{"compound": "Si in place of Hf paired with a vacancy of O at the 180° domain wall on (100) in polar orthorhombic (Pca21) Hf0.5Zr0.5O2", "system": "with the tetragonal pattern reversed and the polar layers in register, cations ordered in planes that alternate along c, charge 0, defect at (0, 0, 0) and (0.25, -0.25, 0.25) of the non-polar parent's cell, 3-fold O site, one defect per 51 Å² of wall, wall moving with oxygen crossing the cation plane", "method": "r2SCAN+rVV10", "remark": "not checked against measurements", "barrier to domain-wall motion in the defect-free reference, same wall area [eV]": 0.112}
{"compound": "isolated slab with 6 metal-atom layers built from bulk ferroelectric Pca21 Hf₀.₅Zr₀.₅O₂ in the (010) orientation", "system": "polar axis c, Hf and Zr in alternate planes, 2×1 cell, bare, doped with 2 Y for Hf and 1 O vacancy per 53 Å² cell, dopants in the outermost cation layer", "method": "one-shot HSE06 on r2SCAN+rVV10 orbitals and geometries", "remark": "not checked against measurements", "E_sol (from bixbyite Y₂O₃, releasing m-HfO₂) [eV per Y]": 0.014}
{"compound": "ZnGaInO₄", "system": "struck O lattice atom, Ga/Zn-ordered layered cell with b shortest and c longest, coordinated by 2 Ga and 2 Zn, 182-atom cell at 0 K, launched roughly opposite one of its bonds (≈3° off), 62° off the closest bond direction, 102° to c, missing the O atom 4.2 Å downrange by 1.0 Å, one MD trajectory at 15.7 eV recoil energy", "method": "r2SCAN molecular dynamics", "remark": "may be off, as a trajectory didn't conserve energy well", "PKA displacement magnitude Δr(t = 27.48 fs) [Å]": 2.86, "PKA displacement magnitude Δr(t = 42.66 fs) [Å]": 3.39, "PKA displacement magnitude Δr(t = 63.37 fs) [Å]": 3.79, "PKA displacement magnitude Δr(t = 94.01 fs) [Å]": 4.15, "PKA displacement magnitude Δr(t = 142 fs) [Å]": 3.83, "PKA displacement magnitude Δr(t = 208.6 fs) [Å]": 3.66}
{"compound": "a 5-atom Nb cluster on bare Ge(100), with buckled dimers (p(2×2))", "system": "lowest form found, unreacted with the surface", "method": "DFT (PBEsol)", "remark": "the same calculation in r2SCAN+rVV10 missed its lab check; an atom lies within the surface; rests on an intact structure that is metastable against reacting with the surface", "energy per atom relative to the bulk metal [eV]": 0.96, "E_frag (3 + 2 atoms, fragments adsorbed) [eV]": 0.94}
{"compound": "In-Ga-Zn oxide (amorphous, 2:1:3 metal atomic ratio)", "system": "In atom (bonded to 6 O; to 5 O without the defect; 3.48 Å from the defect) at interstitial H (charge -1; as H on metal; nearest metals Zn at 1.7 Å, Zn at 1.7 Å, Zn at 2.6 Å, Zn at 2.7 Å and Zn at 3.0 Å)", "method": "LAK on r2SCAN geometries", "remark": "such values missed their lab check, which had only other elements; a learned potential made the glass; usually not the lowest form at this charge; includes a lasting rearrangement of the glass; the sign means little, as η is near 1", "C_Q (e²qQ/h) of ¹¹⁵In [MHz]": 171}
{"compound": "Cu(100) (clean surface)", "system": "Ge atom (in GeH3; bonded to 3 H, and to 4 Cu of the surface) of reacted GeH4 (split into GeH3 (on Cu) and H (on Cu)), adsorbate coverage of 0.99 per nm²", "method": "PBEsol ΔSCF on r2SCAN+rVV10 geometries", "remark": "its lab check passed, but had no case like this; a 3p hole stands in for the 3d one; other products may be lower", "BE(Ge 3d5/2) relative to the Fermi edge with single-line experimental calibration [eV]": 29.64}
{"compound": "interstitial Si atom in the vicinity of the SiO₂/Si₃N₄ interface", "system": "interface 2, depth 6.6 Å (a-Si₃N₄), coordinated by 4 N at charge +4 and by 1 H, 2 N, 1 Si at charge -2", "method": "TASK", "remark": "one site in one model; includes a wider rearrangement of the stack; its rebonding leaves an atom further out short of a bond; the defect moves or rebonds away from this site; not converged with the cell's size; the same calculation in HSE06 missed its lab check", "effective correlation energy U for defect charge q = +3 [eV]": -1.11}
{"compound": "W on Rh(111)-supported pseudomorphic bilayer Cu (one adatom)", "method": "transition-state theory on PBEsol", "remark": "not checked against measurements; a lower site may have been missed; the adatom is metastable, as it's lower once it enters or rearranges the surface; it's partly embedded in the top layer; functionals disagree on its spin; the added element's arrangement is assumed; the prefactor is assumed, and may be tenfold off", "atomic exchange rate per path, adatom with surface atom, at 25 °C [s⁻¹]": 6.1e+09, "atomic exchange rate per path, adatom with surface atom, at 100 °C [s⁻¹]": 3.1e+10, "atomic exchange rate per path, adatom with surface atom, at 250 °C [s⁻¹]": 2.1e+11, "atomic exchange rate per path, adatom with surface atom, at 400 °C [s⁻¹]": 6.5e+11}
{"compound": "CdF₂(111) slab", "system": "reaction CdBr2* → Cd vacancy + CdBr2(g) at a top Cd atom (originally bonded to 7 F), surface area of 1.50 nm² per cell", "method": "rev-vdW-DF2//r2SCAN+rVV10", "remark": "not checked against measurements", "energy cost of releasing the etch product from the surface into the gas phase [eV]": 3.65}
{"compound": "isolated slab with 8 metal-atom layers built from bulk ferroelectric Pca21 HfO₂ in the (101) orientation", "system": "polar axis ∥ c, double-sided HCl adsorption at 3 per 36 Å² per face", "method": "r2SCAN+rVV10", "remark": "not checked against measurements; it may have no barrier to the lower form; only metastable", "layer-averaged bond length for cation layer 1 (layer 1 at the positive polar face) [Å]": 2.222, "layer-averaged bond length for cation layer 2 (layer 1 at the positive polar face) [Å]": 2.141, "layer-averaged bond length for cation layer 3 (layer 1 at the positive polar face) [Å]": 2.109, "layer-averaged bond length for cation layer 4 (layer 1 at the positive polar face) [Å]": 2.112, "layer-averaged bond length for cation layer 5 (layer 1 at the positive polar face) [Å]": 2.126, "layer-averaged bond length for cation layer 6 (layer 1 at the positive polar face) [Å]": 2.110}
{"compound": "(0001̄) face of 4H-SiC with a monolayer of H, one on each top C atom", "system": "etch step (*Si)3CH + F(g) → (*Si)3C• + HF(g) (F• taking H), surface area of 0.98 nm² per cell", "method": "HSE06-D3(BJ)//r2SCAN+rVV10", "remark": "not checked against measurements; its electronic state is in doubt; on the hexagonally stacked one of this polytype's two terraces; the gas has taken charge in one state, which semilocal DFT tends to put too low", "energy of adsorption before the reaction step (negative if bound) [eV]": -0.97}
{"compound": "thermal-mode ALD W on W(110) (precursor: W(C₆H₆)₂, co-reactant: CH₃OH)", "system": "doses: 10 Pa for 2 s then 100 Pa for 10 s, with 5 s purges", "method": "a mean-field microkinetic model on rev-vdW-DF2 (worse than guessing on published processes)", "remark": "this model missed its lab check; the model has no sink for the precursor's carbon, so any that stays limits growth; saturation is unsure, as dense layers rebuild the surface; no growth of W, with solid C favoured; that may be false, as this functional puts deposition too far uphill; the lack of growth may be false, as a ligand can't leave in the model", "net growth per cycle of tungsten at a deposition temperature of 100 °C [atoms/nm²]": 0.00}
{"compound": "polar orthorhombic (Pca21) HfO₂ with Y on 12.5% of the cation sites and compensating vacancies on 3.12% of the O sites", "system": "(001)-oriented film at +2% epitaxial strain, biaxial, one Hf₂₈Y₄O₆₂ special quasirandom structure, uniform switching through the Pbcm phase, oxygen ions passing through the cation planes", "method": "DFT-LDA", "remark": "not checked against measurements", "ferroelectric switching barrier [meV per formula unit]": 177.3, "energy of the switched state relative to the initial state, with the dopant sites unchanged [meV per formula unit]": 20.0, "spontaneous polarization Ps (half the switched charge along c) [μC/cm2]": 69.1}
{"compound": "Zr", "space_group": "No. 194", "system": "cleavage fracture on (101̄0) planes, cleaved between atomic layers spaced 1.87 Å apart", "method": "DFT (r2SCAN)", "remark": "r2SCAN probably overstates the clean faces' magnetism", "traction at a rigid opening displacement of 0.15 Å [GPa]": 7.58, "traction at a rigid opening displacement of 0.3 Å [GPa]": 12.6, "traction at a rigid opening displacement of 0.45 Å [GPa]": 15.4, "traction at a rigid opening displacement of 0.6 Å [GPa]": 17.0, "traction at a rigid opening displacement of 0.8 Å [GPa]": 17.6, "traction at a rigid opening displacement of 1.05 Å [GPa]": 16.9}
{"compound": "bare Ag(111)", "system": "ordered monolayer of the amine C4H11N (R-NH2 → RNH2*, R = butyl), 5.56 molecules per nm², 2 per cell", "method": "optB88-vdW on rev-vdW-DF2 geometries", "remark": "not checked against measurements; noisy by about 0.05 eV", "substrate workfunction (WF) before SAM deposition [eV]": 4.79}
{"compound": "amorphous In-Ga-Zn oxide (In:Ga:Zn = 5:1:3)", "system": "O atom (bonded to 4 Zn; 3.93 Å from the defect) at an O vacancy with one H 3.0 Å away (charge -1; as H on metal; the missing O was bonded to 1 Ga and 2 Zn; the metals nearest to the vacant site are Ga at 1.6 Å, Zn at 1.7 Å, Zn at 2.0 Å, Zn at 3.0 Å and Zn at 3.2 Å)", "method": "HSE06 on r2SCAN geometries", "remark": "such values missed their lab check; a learned potential made the glass; it may ionize in a larger cell; metals trap two of the electrons, and in HSE06 such forms are almost never as stable as charge +1", "nuclear quadrupole coupling constant C_Q of ¹⁷O [MHz]": 3.24}
{"compound": "wurtzite GaN", "space_group": "P63mc", "system": "Al on Ga's site next to Mn on Ga's site, charge -1, spin 5/2, about C1 symmetry, nucleus: Ga with 4 N at 1.91 to 1.96 Å, 3.19 Å from the atom with the most spin", "method": "hybrid DFT (HSE06)", "remark": "the isotropic part lacks core polarization", "Fermi contact term for ⁶⁹Ga [MHz]": 8.63, "⁶⁹Ga anisotropic hyperfine parameter b (A∥ = a + 2b) [MHz]": 0.60}
{"compound": "fourth transition state in the aqueous cleavage of the Sc-O bond of Sc(OH)2(H2O)-OSi(OH)3 (a cluster model of a silicate of Sc) by HF2⁻", "system": "3 further explicit waters, etchant at 1 mol/L, a path on which the metal first binds the new group; at this point: Sc-O breaks", "method": "B3LYP-D4/C-PCM", "Sc–O distance to the leaving group [Å]": 2.801, "magnitude of the imaginary frequency ν‡ [1/cm]": 48}
{"compound": "H diffusion along the Σ5 (210)[001] symmetric tilt grain boundary in bcc Mo", "method": "DFT (PBEsol)", "remark": "the same calculation in r2SCAN missed its lab check", "relative energy of substitutional H, referenced to the most stable H state there [eV]": 0.58, "energy of the H interstitial relative to the lowest-energy H configuration there [eV]": 0.00}
{"compound": "one Br atom on a suspended h-BN monolayer with a V_B whose 3 rim atoms are O-substituted", "system": "as landed", "method": "HSE06-D3(BJ) on r2SCAN+rVV10 geometries", "net spin magnetisation [μ_B]": 1, "computed Γ–Γ electronic gap with 71 membrane atoms per supercell [eV]": 1.84}
{"compound": "rhombohedral AlLaO₃", "space_group": "No. 167", "system": "vanadium-for-aluminum substitution, spin state with total moment 0 μB for defect charge +2 and 1 μB for defect charge +1", "method": "HISS", "remark": "such values missed their lab check", "vertical luminescence energy for conduction-band electron capture, initial defect charge +2 [eV]": 3.55, "E_abs for electron photoemission to the conduction band from q = +1 (vertical) [eV]": 5.60, "vertical luminescence energy for valence-band hole capture, initial defect charge +1 [eV]": 0.56, "vertical valence-band-to-defect transition energy, initial charge +2 [eV]": 2.61}
{"compound": "In-Ga-Zn oxide (amorphous, 4:1:1 metal atomic ratio)", "system": "O atom (neighbours Ga at 1.89 Å (which has 4 O), Ga at 1.89 Å (4 O), In at 2.27 Å (5 O), In at 2.28 Å (6 O); 2.49 Å from the defect) at an O vacancy (charge +2; the missing O was bonded to 3 In and 1 Ga; nearest metals Ga at 2.3 Å, In at 2.6 Å, In at 2.6 Å, In at 2.6 Å and Zn at 2.7 Å)", "method": "HSE06 ΔSCF on r2SCAN geometries", "remark": "not checked against measurements; a learned potential made the glass; without the cell's charged background, about 0.2 eV higher per unit of positive charge", "O 1s core-level binding energy shift relative to the O average in the defect-free film [eV]": 1.10}
{"compound": "AlH2(CH3) adsorbed on Al/Ru-terminated RuAl(110)", "method": "detailed balance with unit sticking on RPBE//rev-vdW-DF2", "remark": "the same calculation in rev-vdW-DF2 missed its lab check on binding energies; a bond is so stretched that an adsorbate may be little more than its pieces", "log10(kd/s⁻¹) for desorption at 200 °C": -18.8, "log10(kd/s⁻¹) for desorption at 300 °C": -12.7, "log10(kd/s⁻¹) for desorption at 400 °C": -8.5}
{"compound": "surface-hydroxylated anatase TiO₂(001) (4.7 OH_t/nm²)", "system": "N atom (bonded to 2 C and Si, and to Ti of the surface) of intact adsorbed SiMe2(NMe2)2, adsorbate coverage of 0.78 per nm²", "method": "r2SCAN ΔSCF on r2SCAN+rVV10 geometries", "remark": "not checked against measurements; the real surface's full reconstruction is left out; at best metastable, as a reacted form is lower", "ΔBE(N 1s) relative to N bonded to 2 C and 1 Si in Me2Si(NMe2)2(g) [eV]": 0.38, "initial-state N 1s binding-energy shift vs. N bound to 2 C and Si in gas-phase bis(dimethylamino)dimethylsilane [eV]": 2.06, "final-state term of the N 1s CLS vs N bonded to 2 C and Si in SiMe2(NMe2)2(g) [eV]": -1.68}
{"compound": "InP", "space_group": "No. 216", "system": "In on P's site at the In core of the 90° Shockley partial, Burgers vector 1/6⟨112⟩, line along ⟨110⟩, glide plane (111), core structure: glide set, with the double-period reconstruction, one defect per 16.7 Å of line", "method": "dielectric-dependent r2SCAN hybrid on r2SCAN geometries", "remark": "the same calculation in r2SCAN missed its lab check in Si", "defect–dislocation interaction energy at defect charge q = 0, with attraction counted as positive [eV]": 1.90}
{"compound": "oxidation by aqueous HO₂⁻ of the Ge–Ge bond in germanium modeled as a GeH₂(GeH₃)–GeH₃ cluster", "system": "extra explicit H2O: 6, etchant: 1 mol/L, mechanism: one-step oxidation", "method": "ωB97M-V/C-PCM//B3LYP-D4", "remark": "this method missed its lab check", "ΔG(separated reactants → reactant complex) at 25 °C [kJ mol⁻¹]": 33.5, "relative free energy of the product complex (PC) at 25 °C, with the sum of the isolated reactants set to zero [kJ mol⁻¹]": -320.5}
{"compound": "zinc-blende GaAs", "system": "hafnium-for-gallium substitution, charge state q = 0, spin S = 1/2, defect density 1×10²⁰ cm⁻³", "method": "r2SCAN + T-matrix and Boltzmann transport", "remark": "this method missed its lab check; leaves out scattering by the defect's spin or reorientation; the force constants are rough; sensitive to a small gap between the defect's levels", "suppression of the phonon thermal conductivity at room temperature [%]": 50, "1/κ_defective − 1/κ_pristine at room temperature [m K/kW]": 23}
{"compound": "Si-O bond rupture in the Si(CH₂CH₂CF₃)(OH)₂-OSiH₃ model cluster by acid hydrolysis with H₃O⁺(aq), representing a low-k film or a silane monolayer", "system": "associative pathway, 3 additional explicit waters, etchant concentration 1 mol/L", "method": "LC-ωPBE-D3(BJ)/SMD//B3LYP-D4", "remark": "this method missed its lab check; probably too high, as the hydronium must stay beside the bond", "ΔG(separated reactants → reactant complex) at 25 °C [kJ mol⁻¹]": 44.4, "Gibbs free energy of the first transition state (Si-O bond formation and 2 H transfers) relative to the separated reactants at 25 °C [kJ mol⁻¹]": 95.2, "Gibbs free energy of the intermediate (adduct) relative to the separated reactants at 25 °C [kJ mol⁻¹]": 82.2, "free energy of the second transition state (Si–O bond breaking and hydrogen transfer) with respect to the isolated reactants at 25 °C [kJ mol⁻¹]": 97.9, "relative free energy of the product complex (PC) at 25 °C, with the sum of the isolated reactants set to zero [kJ mol⁻¹]": 56.5}
{"compound": "reaction SiH2Cl2* → SiHCl2* + H* on Si-terminated CoSi2(111) precovered with 2.7 Me-amd per nm²", "system": "1.49 nm² cell, Me-amd: N,N'-dimethylacetamidinate", "method": "optB88-vdW//rev-vdW-DF2", "remark": "not checked against measurements; the layer rearranges into a lower form than its reference; the layer has a lower arrangement that the search missed", "reaction energy with each species adsorbed separately [eV]": -0.57}
{"compound": "In-Ga-Zn oxide (amorphous, 2:1:2 metal atomic ratio)", "system": "O atom (bonded to 2 In and 2 Zn; 3.66 Å from the defect) at interstitial H (charge -1; as a hydroxyl; nearest metals Zn at 2.4 Å, Zn at 2.5 Å, In at 2.7 Å, In at 2.9 Å and In at 3.0 Å)", "method": "LAK on r2SCAN geometries", "remark": "such values missed their lab check; a learned potential made the glass; it may ionize in a larger cell; metals trap two of the electrons, and in HSE06 such forms are almost never as stable as charge +1; includes a lasting rearrangement of the glass", "nuclear quadrupole coupling constant C_Q of ¹⁷O [MHz]": 2.56}
{"compound": "AlN:Mg (layered hexagonal, planarity enforced, Mg = 12.5% of cations, compensating V_N = 4.17% of N sites)", "system": "stress-free, Al₄₂Mg₆N₄₆ SQS supercell, one configuration", "method": "HSE06 on r2SCAN+rVV10 geometries", "remark": "not checked against measurements", "total energy difference with respect to the wurtzite phase [meV per formula unit]": 133.5}
{"compound": "second transition state in the aqueous cleavage of the Si-O bond of Si(OH)3-OPO(OH)2 (a cluster model of phosphosilicate glass) by HO2⁻ (keeping its O-O bond)", "system": "3 further explicit waters, etchant at 1 mol/L, associative path; at this point: Si-O breaks", "method": "ωB97M-V/SMD//B3LYP-D4", "Wiberg bond order between the central Si and the leaving O": 0.25, "charge of the central Si in Knizia's intrinsic atomic orbital scheme [e]": 1.89, "IAO atomic charge on the departing O atom [e]": -1.04}